Calculated properties

SrBe13 [Fm-3c]; r²SCAN; elastic modulus c$_{11}$: 264 GPa; elastic modulus c$_{12}$: 11.6 GPa; elastic modulus c$_{44}$: 116 GPa
YPSe$_{3}$S [No. 2]; r2SCAN+rVV10; elastic modulus c$_{44}$: 6.7 GPa; elastic modulus c$_{55}$: 12.9 GPa; elastic modulus c$_{66}$: 7.6 GPa; elastic modulus c$_{14}$: 1.6 GPa; elastic modulus c$_{15}$: -6.6 GPa; elastic modulus c$_{16}$: -12.0 GPa
LaAuIn$_{4}$ [No. 63]; r²SCAN; elastic modulus c$_{44}$: 9.5 GPa; elastic modulus c$_{55}$: 39.3 GPa; elastic modulus c$_{66}$: 18.2 GPa
KCeGeSe$_{4}$ [No. 4]; r2SCAN+rVV10; elastic modulus c$_{46}$: 0.2 GPa
Ta$_{3}$Te$_{4}$ [No. 12]; r²SCAN; elastic modulus c$_{44}$: 57.9 GPa; elastic modulus c$_{55}$: 37.5 GPa; elastic modulus c$_{66}$: 50.8 GPa; elastic modulus c$_{15}$: -4.4 GPa; elastic modulus c$_{25}$: 20.0 GPa; elastic modulus c$_{35}$: 13.5 GPa
Na$_{2}$Ga$_{3}$Sb$_{3}$ [No. 62]; r2SCAN+rVV10; elastic modulus c$_{44}$: 33.6 GPa; elastic modulus c$_{55}$: 20.6 GPa; elastic modulus c$_{66}$: 18.1 GPa
Sc2IrPdGa4 [Amm2]; r²SCAN; elastic modulus c$_{11}$: 146 GPa; elastic modulus c$_{12}$: 118 GPa; elastic modulus c$_{13}$: 90.0 GPa; elastic modulus c$_{22}$: 208 GPa; elastic modulus c$_{23}$: 89.9 GPa; elastic modulus c$_{33}$: 204 GPa
La6BiAs3Te2 [C2/m]; r2SCAN+rVV10; elastic modulus c$_{11}$: 148 GPa; elastic modulus c$_{12}$: 21.4 GPa; elastic modulus c$_{13}$: 26.6 GPa; elastic modulus c$_{22}$: 112 GPa; elastic modulus c$_{23}$: 61.9 GPa; elastic modulus c$_{33}$: 106 GPa
Sr$_{2}$Rh$_{5}$Ge$_{4}$ [No. 69]; r²SCAN; elastic modulus c$_{44}$: 47.6 GPa; elastic modulus c$_{55}$: 75.7 GPa; elastic modulus c$_{66}$: 46.7 GPa
BiScS$_{2}$ [No. 1]; r2SCAN+rVV10; elastic modulus c$_{45}$: -5.2 GPa; elastic modulus c$_{46}$: 0.4 GPa; elastic modulus c$_{56}$: 0.0 GPa
W$_{3}$Rh$_{5}$ [No. 38]; r²SCAN; elastic modulus c$_{44}$: 144 GPa; elastic modulus c$_{55}$: 146 GPa; elastic modulus c$_{66}$: 137 GPa
CuMg$_{6}$ZnO$_{8}$ [No. 123]; r²SCAN; elastic modulus c$_{11}$: 293 GPa; elastic modulus c$_{12}$: 112 GPa; elastic modulus c$_{13}$: 114 GPa; elastic modulus c$_{33}$: 303 GPa; elastic modulus c$_{44}$: 136 GPa; elastic modulus c$_{66}$: 134 GPa
BaAu2ZnIn [I-4m2]; r²SCAN; elastic modulus c$_{11}$: 75.2 GPa; elastic modulus c$_{12}$: 50.7 GPa; elastic modulus c$_{13}$: 56.4 GPa; elastic modulus c$_{33}$: 79.6 GPa; elastic modulus c$_{44}$: 24.5 GPa; elastic modulus c$_{66}$: 6.8 GPa
LiErW$_{2}$O$_{8}$ [No. 13]; r²SCAN; elastic modulus c$_{46}$: 16.3 GPa
Y$_{2}$MgVO$_{6}$ [No. 14]; r2SCAN+U; elastic modulus c$_{44}$: 120 GPa; elastic modulus c$_{55}$: 84.7 GPa; elastic modulus c$_{66}$: 87.4 GPa; elastic modulus c$_{15}$: -16.3 GPa; elastic modulus c$_{25}$: -4.2 GPa; elastic modulus c$_{35}$: 1.2 GPa
ordered Sn$_{0.2}$Ge$_{0.8}$Te [No. 71]; r2SCAN+rVV10; elastic modulus c$_{44}$: 10.6 GPa; elastic modulus c$_{55}$: 79.2 GPa; elastic modulus c$_{66}$: 27.0 GPa
ordered Hf$_{0.75}$Ti$_{0.25}$O$_{2}$ [No. 2]; r²SCAN; elastic modulus c$_{44}$: 81.3 GPa; elastic modulus c$_{55}$: 115 GPa; elastic modulus c$_{66}$: 84.1 GPa; elastic modulus c$_{14}$: 18.1 GPa; elastic modulus c$_{15}$: 18.6 GPa; elastic modulus c$_{16}$: 36.1 GPa
Fe$_{5}$Pd$_{6}$Pt [No. 71]; r²SCAN; elastic modulus c$_{44}$: 93.0 GPa; elastic modulus c$_{55}$: 106 GPa; elastic modulus c$_{66}$: 93.6 GPa
Pb$_{4}$BiO$_{4}$(PO$_{4}$) [No. 2]; r2SCAN+rVV10; elastic modulus c$_{44}$: 25.6 GPa; elastic modulus c$_{55}$: 16.8 GPa; elastic modulus c$_{66}$: 39.8 GPa; elastic modulus c$_{14}$: -0.1 GPa; elastic modulus c$_{15}$: 8.9 GPa; elastic modulus c$_{16}$: 0.4 GPa
C$_{13}$H$_{12}$N$_{2}$O [No. 2]; r2SCAN+rVV10; elastic modulus c$_{24}$: -2.1 GPa; elastic modulus c$_{25}$: -0.7 GPa; elastic modulus c$_{26}$: -3.6 GPa; elastic modulus c$_{34}$: 5.8 GPa; elastic modulus c$_{35}$: 2.1 GPa; elastic modulus c$_{36}$: 1.4 GPa
Zr2Fe [I4/mcm]; r²SCAN; elastic modulus c$_{11}$: 123 GPa; elastic modulus c$_{12}$: 102 GPa; elastic modulus c$_{13}$: 82.2 GPa; elastic modulus c$_{33}$: 133 GPa; elastic modulus c$_{44}$: 17.9 GPa; elastic modulus c$_{66}$: 23.1 GPa
BiMn(BO$_{3}$)$_{2}$ [No. 2]; r2SCAN+U; elastic modulus c$_{45}$: 2.9 GPa; elastic modulus c$_{46}$: -16.2 GPa; elastic modulus c$_{56}$: -26.9 GPa
Sc$_{2}$Ni$_{2}$Ge [No. 15]; r²SCAN; elastic modulus c$_{11}$: 198 GPa; elastic modulus c$_{12}$: 94.0 GPa; elastic modulus c$_{13}$: 104 GPa; elastic modulus c$_{22}$: 154 GPa; elastic modulus c$_{23}$: 105 GPa; elastic modulus c$_{33}$: 159 GPa
Na$_{3}$Y(CO$_{3}$)$_{3}$ [No. 40]; r²SCAN; elastic modulus c$_{44}$: 32.8 GPa; elastic modulus c$_{55}$: 30.0 GPa; elastic modulus c$_{66}$: 30.6 GPa